compound	space group	functional	remark	net magnetic moment [μB per atom]
cubic Au2LuSc	No. 225	PBE	-	0.00
cubic Ag3La3Sb4	No. 220	r²SCAN+rVV10	-	0.00
triclinic Cl6K3Si	No. 2	r²SCAN+rVV10	-	0.00
Na3TcO5	R-3m	r2SCAN	-	0.00
CsCuCl3	P-3	r²SCAN+rVV10	the magnetic order is undecided	0.07
tetragonal EuF3H	No. 129	r2SCAN	the magnetic order is undecided	1.40
hexagonal K3S3Sb	No. 173	PBE	-	0.00
kagome metal Bi5CsTi3	-	r2SCAN	-	0.00
tetragonal NaPPdS4	No. 140	r²SCAN+rVV10	-	0.00
tetragonal Ni4Si4TiZr	No. 123	r2SCAN	-	0.00
rhombohedral Hf2MgRh4Ta4	No. 166	PBE	-	0.00
cubic BaF3Li	No. 221	r²SCAN+rVV10	-	0.00
monoclinic Cs2S3Ta	No. 12	r²SCAN+rVV10	-	0.00
CuV2O6	I4122	r²SCAN+U	-	0.11
tetragonal CuNaTe	No. 129	r²SCAN+rVV10	-	0.00
MnCrRh2O6	P1	r²SCAN+U	-	0.00
orthorhombic ErPdSn2	No. 63	PBE	4f moments left out	0.00
monoclinic Cl8Hg2K2Pt	No. 12	r²SCAN+rVV10	-	0.00
CsLiMn2P2	P4/nmm	r²SCAN+rVV10	-	0.00
tetragonal Cs3NiO2	No. 136	PBE	-	0.17
rhombohedral Al3Ho2Ni	No. 166	r2SCAN	4f moments left out	0.00
tetragonal Mg7Nd	No. 123	PBE	4f moments left out	0.00
Ca2CdCl6	C2/c	r²SCAN+rVV10	-	0.00
Zr5Sb4	P63/mcm	r2SCAN	-	0.00